r²SCAN predicts that the cesium silver cadmium sulfide CsAgCd3S4 (R3m) has an E_f of -0.80 eV per atom.

PBE+U gives the cesium vanadium oxide CsVO2 (Pnma) a largest site-resolved magnetic moment of 1.37 μB, a saturation magnetic polarisation Js of 0.00 T and a min(E_non-FM) − EFM of -22 meV per magnetic atom.

r²SCAN+rVV10 gives the Mn-Ga compound MnGa2 (P4/mmm) a theoretical density of 7.28 g/cm3, a signed distance to the hull of all other phases (positive above) of 17 meV/atom, an E_coh per atom of 3.35 eV per atom and a N(EF) of 0.39 per eV per atom.

r²SCAN+U+rVV10 predicts that MnF2 (I41/amd) has a magnetic moment per atom of 0.00 Bohr magnetons per atom.

HSEsol predicts that K4InBr5 (I4/m) has a theoretical band gap of 3.53 eV.

r²SCAN+rVV10 predicts that VCl2·2H2O (C2/m) has a volume of 12.0 Å3/atom.

r²SCAN+rVV10 predicts that the manganese iron rhodium chloride MnFeRhCl6 (P21212) has a theoretical density of 3.81 g/cm3, a signed distance to the hull of all other phases (positive above) of 80 meV/atom and an E_coh per atom of 3.59 eV per atom.

r²SCAN predicts that the lutetium manganese copper carbide Lu10Mn12CuC18 (R3m) (remark: the magnetic order is undecided) has a largest site-resolved magnetic moment of 1.53 μB, a saturation magnetic polarisation Js of 0.02 T and a Fermi-level spin polarization magnitude of 57 %.

r²SCAN linear response, Monte Carlo predicts that the strontium rhenium oxide SrReO3 (Pm-3m) has a T_N (linear response) of 1159 K.

r²SCAN+rVV10 gives Li2PdS2 (C2/m) a magnetic moment per atom of 0.00 Bohr magnetons per atom.

r²SCAN+rVV10 predicts that K2CaMgBi2 (Pccm) has a volume of 36.5 Å3/atom.

optB86b-vdW gives the francium platinum telluride Fr2PtTe2 (Immm) a magnetic moment per atom of 0.00 Bohr magnetons per atom.

r²SCAN+U gives the rubidium manganese bromide Rb2MnBr4 (I4/mmm) a largest site-resolved magnetic moment of 4.54 μB, a saturation magnetic polarisation Js of 0.00 T and a min(E_non-FM) − EFM of -26 meV per magnetic atom.

r²SCAN predicts that the rubidium lithium beryllium fluoride RbLiBeF4 (P63) has a theoretical density of 2.93 g/cm3, a signed distance to the hull of all other phases (positive above) of -5 meV/atom and an E_coh per atom of 4.71 eV per atom.

r²SCAN predicts that Zn3Sn7 (P-1) has a volume of 28.8 Å3/atom.

r²SCAN gives ordered Cs0.5RbLi0.5WO4 (P-3m1) a volume of 18.2 Å3/atom.

r²SCAN gives Mn5As2Se2 (Pccm) a volume of 22.5 Å3/atom.

r²SCAN gives the silver zinc chloride Ag2ZnCl4 (P21/m) a theoretical band gap of 2.12 eV.

r²SCAN gives Bi2B3O6(PO4) (P1) a mass of O2 liberated in step 1 per unit mass of starting material of 3.7 %.

r²SCAN+rVV10 gives CuNb4C2S4 (P3m1) an exfoliation energy per unit area of 25.3 meV/Å², a depth of the highest occupied state below the vacuum level in an isolated layer of 5.90 eV, an isolated-layer net areal moment density m/A of 0 μB per nm², a theoretical band gap increase from bulk to freestanding monolayer of 0.00 eV and a vacuum level offset ΔE_vac between the two sides of an isolated layer of 0.01 eV.

evGW0 from PBE gives the magnesium zirconium bromide Mg2ZrBr6 (P3m1) a lowest direct quasiparticle bandgap at the evGW₀ level of 1.87 eV.

r²SCAN predicts that the cobalt germanide Co3Ge2 (C2/m) has a largest site-resolved magnetic moment of 1.54 μB and a Fermi-level spin polarization magnitude of 0.0 %.

r²SCAN gives Sr2MgMn2As2O2 (I4/mmm) a theoretical band gap of 1.00 eV.

r²SCAN predicts that the manganese iron silicide Mn3FeSi (P213) has an E_f of -0.18 eV per atom.